Calculated properties

WZnAl2 (I4/mmm) | isotropic Eliashberg theory in PBEsol, with spin-orbit coupling | superconducting temperature by isotropic Eliashberg theory, with spin-orbit coupling 0.0 K
chalcopyrite-type CuPN2 | Boltzmann equation in r2SCAN | share of the lattice thermal conductivity that is tunnelling between modes at 300 K by the Boltzmann equation in r2SCAN 2.14 % | ratio of the best direction's lattice thermal conductivity to the worst's at 300 K by the Boltzmann equation in r2SCAN 1.22 | lattice thermal conductivity in its worst direction at 300 K by the Boltzmann equation in r2SCAN 14.03 W/(m K) | mean width of the phonons, as a share of their frequency, at 300 K by the Boltzmann equation in r2SCAN 2.36 % | mean lattice thermal conductivity in r2SCAN at 300 K 15.1 W/(m K)
MgV2TeO7 (P-1) | r²SCAN | volume 12.7 Å³/atom
YHfZr2N4 (No. 160) | a learned potential, Reuss's bound at 300 K, on a structure that the potential relaxed and DFT didn't | Reuss bulk modulus at 300 K by a learned potential 240.8 GPa
ZrSBr (Pmmn) | rev-vdW-DF2 | volume 24.1 Å³/atom
VSbO5 (Cc) | r²SCAN | density 4.34 g/cm³ | energy above competing phases 204 meV/atom | cohesive energy 4.84 eV/atom
TlTaSe3 (No. 62) | r2SCAN+rVV10 | bulk modulus 36 GPa
LiZrGe (No. 129) | r2SCAN+D4, from the Fermi surface | mean plasma frequency 3.95 eV
MgCdZn2S4 (Pc) | r2SCANh | electronic permittivity 4.73 | lowest optical vibration at Γ 55 cm⁻¹ | highest vibration at Γ, with the longitudinal shift 387 cm⁻¹
YbMgGe (No. 62) | r²SCAN | density 6.70 g/cm³ | energy above competing phases 10 meV/atom | cohesive energy 3.20 eV/atom | states at Fermi level 0.69 per eV per atom
Mg3Ag7Ga2 (No. 139) | Meep, on r2SCAN | wire-grid extinction ratio at 193 nm 5.4 dB | wire-grid transmittance at 193 nm 19 %
alpha-titanium carbosilicide | linear response in r2SCAN | electron-phonon coupling λ 0.39
Rb2ZrSi3O9 (No. 176), temperature: 300 | Boltzmann equation in r2SCAN | mean lattice thermal conductivity at 300 K by the Boltzmann equation in r2SCAN 1.72 W/(m K) | lattice thermal conductivity in r2SCAN at 300 K in the worst direction 1.60 W/(m K) | ratio of the best direction's lattice thermal conductivity to the worst's at 300 K by the Boltzmann equation in r2SCAN 1.24 | mean width of the phonons, as a share of their frequency, at 300 K by the Boltzmann equation in r2SCAN 3.32 % | share of the lattice thermal conductivity that is tunnelling between modes at 300 K by the Boltzmann equation in r2SCAN 28.12 %
Y6C2N (No. 12) | r2SCAN+rVV10, with independent particles | film's extinction coefficient k at 248 nm 1.36 | film's refractive index n at 248 nm 1.89
Nb2O2(Se2O5)(SeO3)2 (No. 1) | DD-r2SCANH with spin-orbit coupling | calculated band gap 4.68 eV
Ca3Al2N4 (C2/c) | G0W0 from r2SCAN, before the exciton | calculated band gap by G0W0, before the exciton 4.42 eV
TaAu3 (No. 123) | r²SCAN | net moment 0.00 μB/atom
Ba4LaO5 (No. 79) | phonons alone in r2SCAN, at 300 K | mean free path of electrons at 300 K in r2SCAN, with any correction for spin-orbit coupling 7.1 nm | phonon-limited resistivity at 300 K 49.33 μΩ cm
CdSiN2 (No. 122) | Meep, on r2SCAN with the gap of HSE06 | wire-grid extinction ratio at 193 nm 37.6 dB | wire-grid transmittance at 193 nm 21 %
D022 VNi3 | r²SCAN | density 8.68 g/cm³ | energy above competing phases -47 meV/atom | cohesive energy 4.88 eV/atom | states at Fermi level 0.55 per eV per atom
Bi4O4Se3 (Amm2) | rev-vdW-DF2 | energy of formation -0.93 eV/atom
Mg2Cd2TeSe3 (No. 115) | r2SCAN+rVV10 | calculated band gap 1.64 eV
Tl2CuBr4 (P4/mmm), gap: own, wavelength: 193, period: 100, width: 30, height: 150 | r2SCAN, with independent particles | film's refractive index n at 193 nm 1.72 | film's extinction coefficient k at 193 nm 1.33
antiperovskite Sc3AlC, (1 0 0) surface | r²SCAN | surface energy 1.57 J/m2
Hg3BeTe4 (P-43m) | DD-RSH-CAM with spin-orbit coupling | calculated band gap 0.81 eV
hexagonal delafossite silver iron oxide, gap: G0W0, wavelength: 248, period: 100, width: 30, height: 150 | Meep, on r2SCAN+U with the gap of VASP's G0W0 from r2SCAN | wire-grid extinction ratio at 248 nm 38.1 dB | wire-grid transmittance at 248 nm 43 %
α-diplatinum silicide | r²SCAN | energy of formation -0.77 eV/atom; vs lab value: formation enthalpy -213 kJ/mol (298 K)
zavaritskite (BiOF) (P4/nmm) | r2SCAN+rVV10 | bulk modulus 108 GPa
La5AuIn2 (No. 140) | r²SCAN | volume 32.2 Å³/atom
IGZO (No. 160) | AMSET without the carriers' screening of phonons (r2SCAN's bands fitted to HSE06's, with spin-orbit coupling) | mobility with 10¹⁹ holes per cm³ at 300 K by AMSET 5 cm²/(V s)
AlSiCN (No. 26) | fully quasi-harmonic phonons in HSE06 (with r2SCAN's k-mesh correction) | mean linear thermal expansion at 300 K in the full quasi-harmonic approximation by HSE06 3.1 10⁻⁶/K
Zr3Ru (No. 123) | anisotropic Eliashberg theory in PBEsol | superconducting temperature by anisotropic Eliashberg theory 1.9 K